Computed values

tetragonal MoGeSi (P4/nmm) | PBE (remark: doubtful: it includes the strain energy of another functional's geometry) | heat of formation -0.30 eV/atom
ScInN2 (R3m) | PW91 | calculated energy gap 1.34 eV
half-Heusler LiZnP | PET-OMAD-S (machine-learned potential) | G_VRH 54.17 GPa | modulus of elasticity (Hill average) 128.5 GPa | C11 130.6 GPa | C12 36.93 GPa | C44 59.69 GPa | VRH Poisson's ratio 0.186
L10 PdAg (P4/mmm) | PBE | N(E) within ~0.2 eV of EF 0.422 states/eV per atom | Fermi velocity averaged over the Fermi surface 7.306 10⁵ m/s